Computed values

[LAK on r²SCAN geometries] glassy InGaZnO4, O atom (bonded to 1 In, 1 Ga and 1 Zn; 1.95 Å from the defect) at an O vacancy holding two H (charge +2; as one H on metal and a hydroxyl; the missing O was bonded to 3 In and 1 Zn; nearest metals In at 1.8 Å, Zn at 2.0 Å, In at 2.4 Å, In at 2.6 Å and Ga at 3.5 Å) (remark: such values missed their lab check; a learned potential made the glass; includes a lasting rearrangement of the glass): NQCC C_Q for ¹⁷O = 2.89 MHz